formula, space group, theory, result, experiment
HfAs2O7, "C2, No. 5", r2SCAN, density 5.19 g/cm³; energy above competing phases 8 meV/atom; cohesive energy 5.24 eV/atom, -
AgBe2AlTe4, "I-42m, No. 121", r²SCAN+rVV10, density 5.26 g/cm³; energy above competing phases 42 meV/atom; cohesive energy 3.48 eV/atom, -
orthorhombic ZnGeN2, Pna21, r2SCAN, density 6.05 g/cm³; energy above competing phases -231 meV/atom; cohesive energy 4.04 eV/atom, -
Cd2ZnTe3, Cc, r²SCAN+rVV10, density 5.77 g/cm³; energy above competing phases 4 meV/atom; cohesive energy 2.49 eV/atom, -
ReAs, P213, r2SCAN, density 13.76 g/cm³; energy above competing phases 275 meV/atom; cohesive energy 4.93 eV/atom, -
LaOsAl2, "Cmcm, No. 63", PBEsol, density 7.95 g/cm³; energy above competing phases 37 meV/atom; states at Fermi level 0.55 per eV per atom, -
TaNbSi4, "Amm2, No. 38", r²SCAN+rVV10, density 7.19 g/cm³; energy above competing phases 178 meV/atom; cohesive energy 6.08 eV/atom; states at Fermi level 0.37 per eV per atom, -
Zn2SnSiAs4, "I-42m, No. 121", r²SCAN+rVV10, density 5.22 g/cm³; energy above competing phases 13 meV/atom; cohesive energy 3.22 eV/atom, -
Zn4Be3Si3O12, P-43n, r2SCAN, density 3.88 g/cm³; energy above competing phases 86 meV/atom; cohesive energy 5.40 eV/atom, -
MnFe6Hg, "P4/nmm, No. 129", r2SCAN, density 9.16 g/cm³; energy above competing phases 50 meV/atom; cohesive energy 3.91 eV/atom; states at Fermi level 0.68 per eV per atom, -
W9FeAl, "R3m, No. 160", r2SCAN, density 16.96 g/cm³; energy above competing phases 92 meV/atom; cohesive energy 7.22 eV/atom; states at Fermi level 0.34 per eV per atom, -
Ba3LaAl8, "Pmma, No. 51", r2SCAN, density 4.02 g/cm³; cohesive energy 3.55 eV/atom; states at Fermi level 0.198 per eV per atom, -
K2Na13, "P42/mnm, No. 136", r2SCAN, density 0.99 g/cm³; energy above competing phases 20 meV/atom; cohesive energy 1.03 eV/atom; states at Fermi level 0.47 per eV per atom, -
HfMoO5, "Pnma, No. 62", r2SCAN, density 5.40 g/cm³; energy above competing phases 87 meV/atom; cohesive energy 6.47 eV/atom, -
Gd2MgHfO6, "P21/c, No. 14", r2SCAN, density 8.24 g/cm³; energy above competing phases 16 meV/atom; cohesive energy 6.92 eV/atom, -
Cu2Ti5O11, P-1, r²SCAN+U, density 3.86 g/cm³; energy above competing phases 71 meV/atom, -
Ti3Ir2Au2, "I4/mmm, No. 139", r2SCAN, density 13.78 g/cm³; energy above competing phases 48 meV/atom; cohesive energy 5.73 eV/atom; states at Fermi level 0.58 per eV per atom, -
defect stannite CdIn2Te4, -, r²SCAN+rVV10, density 5.76 g/cm³; energy above competing phases -16 meV/atom; cohesive energy 2.85 eV/atom, "CdIn2Te4 (defect chalcopyrite, I-4): density = 5.9 g/cm³"
Ba35GdGe15AsO4, "Pm, No. 6", r2SCAN, density 5.11 g/cm³; energy above competing phases 54 meV/atom; cohesive energy 3.58 eV/atom; states at Fermi level 0.13 per eV per atom, -
BaSi4O9, "P-6c2, No. 188", r2SCAN, density 3.80 g/cm³; energy above competing phases 10 meV/atom; cohesive energy 6.38 eV/atom, -
VReCo2B2, "Pmn21, No. 31", r2SCAN, density 10.97 g/cm³; energy above competing phases -3 meV/atom; cohesive energy 6.12 eV/atom; states at Fermi level 0.31 per eV per atom, -
LaB3C3 clathrate, -, r2SCAN, density 5.81 g/cm³; energy above competing phases 306 meV/atom; cohesive energy 6.61 eV/atom, -
Li2SrO2, Pnma, r2SCAN, density 4.02 g/cm³; cohesive energy 4.42 eV/atom, -
Zr11N12, "P-3m1, No. 164", PBEsol, density 7.11 g/cm³; energy above competing phases 51 meV/atom; states at Fermi level 0.26 per eV per atom, -